## Nb5Mo [C2/m]
GGA-PBEsol results
average volume per atom: 17.1 Å3/atom

## Ca2AgZn2P3 [P63/mmc], Ge_{P} defect (4-fold site), substituted fraction x = 1/18
GGA-PBEsol results
substitution energy: 1.07 eV

## La3CoAl3Si2 [P-62m], (10-10) surface, 18.4 Å film
SCAN+rVV10 results
computed electronic band gap: 0.00 eV

## Ti4Ru [R-3m]
HSE results
remark: doubtful: it includes the strain energy of another functional's geometry
ΔHf: -0.41 eV/atom

## Ba8Au5Ag [I-4]
r2SCAN+SOC results
density of states within about 0.4 eV of the Fermi energy: 0.764 states/eV per atom

## monoclinic AlNbO4, (001) face, t_film = 12.3 Å
r²SCAN results
computed Eg^dir: 3.793 eV

## Sr2PdAg [P21/m], (010) surface, 4.6 Å film
HSE results
remark: doubtful
density of states within about 0.2 eV of the Fermi energy: 0.559 states/eV per atom

## NaCuF3 [Pnma], (001) face, t_film = 5.4 Å
GGA-PBEsol results
γ_surf: 0.34 J m-2

## Zr5Se2S2 [C2/m]
GGA-PBEsol results
density of states within about 0.4 eV of the Fermi energy: 0.636 states/eV per atom
ΔH_mix relative to Zr5Se4 (I4/m) and Zr5S4 (I4/m): -3.282 meV per atom

## sigma-Ni2P2O7 [P21/c], (010) face, t_film = 14.7 Å
GGA-PBEsol results
remark: not the ground state
maximum atom-resolved spin moment: 1.631 μB

## RuNiSi, (001) film, about 10 Å thick (on the ordered crystal's own axes), with Ir for the outermost Ni
r²SCAN results
work function Φ: 4.86 eV

## A15 Nb3Si [Pm-3n], Hf_{Nb} defect, substituted fraction x = 1/24
r²SCAN results
density of states within about 0.4 eV of the Fermi energy: 1.019 states/eV per atom

## BiAsS3 [Pnma], (001) surface, 19.5 Å film
GGA-PBEsol results
ionization energy: 5.36 eV

## AuGa [P63/mmc]
GGA-PBEsol results
density of states within about 0.2 eV of the Fermi energy: 0.333 states/eV per atom
Fermi velocity averaged over the Fermi surface: 10.65 10⁵ m/s

## MgIn2HfO6 [R3], neutral Mg_{In} defect (site 1 of 2), 40-site supercell, all Δμ = 0 relative to the elemental phases
r²SCAN results
energy of formation: 0.06 eV

## Hf4GeSi [P4/mcc]
HSE results
computed electronic band gap: 0.00 eV

## CaNb2O6 [C2/m], (010) surface, 5.7 Å film
r²SCAN results
electron affinity (EA): 2.95 eV

## 6H-BaRuO3 [P63/mmc], Y substituting for Ba (site 1 of 2), 1 in 6
HSE results
remark: doubtful
density of states within about 0.4 eV of the Fermi energy: 0.247 states/eV per atom

## MoSn2 [I4/mcm], Al substituting for Sn, 1 in 16
AM05 results
density of states within about 0.4 eV of the Fermi energy: 0.533 states/eV per atom

## In3Ga2Al3As8 [Cm]
HSE results
computed largest eigenvalue gap in the neighborhood of the Fermi level: 1.002 eV
computed occupied-unoccupied gap: 1.002 eV

## FeHgO [C2/m]
PBEsol+DMFT results
largest persistent d-electron local moment in the paramagnet: 3.479 μB
maximum equal-time d-shell moment: 3.581 μB

## LaYbH2O4 [Pm]
r²SCAN results
remark: doubtful: the cell and its end members may not have kept one structure
ΔH_mix relative to YbHO2 (P21/m) and LaHO2 (P21/m): 31.17 meV per atom

## ScZrSe3 [P-6c2]
HSE results
density of states within about 0.4 eV of the Fermi energy: 0.226 states/eV per atom

## LaPt2Zn2 [I4/mmm]
r²SCAN results
lattice parameter a: 4.036 Å
unit-cell parameter c: 11.91 Å